{"formula": "ML CuInP2S6 (CuInP2S6 prototype)", "case": "uniform polarization reversal at fixed lattice, starting with the dipole pointing up, s is the path length over all atoms", "xc": "r2SCAN+rVV10", "remark": "not checked against measurements", "energy relative to the start at s = 0.27 Å [meV per 10-atom cell]": 31.7, "energy relative to the start at s = 0.56 Å [meV per 10-atom cell]": 102.3, "energy relative to the start at s = 0.88 Å [meV per 10-atom cell]": 177.9, "energy relative to the start at s = 1.14 Å [meV per 10-atom cell]": 223.8, "energy relative to the start at s = 1.38 Å [meV per 10-atom cell]": 246.0, "energy relative to the start at s = 1.79 Å [meV per 10-atom cell]": 230.2}